Calculated properties

- SrMoFeP2 (No. 119), spins up-up-down: mBEEF (remark: doubtful) energy relative to the FM-initialized state 14.45 meV per Fe atom
- Ti4RuRh (No. 123): PET-OMat-S (machine-learned potential) (remark: without LO-TO splitting) highest-frequency Γ mode without LO–TO splitting 334 cm⁻¹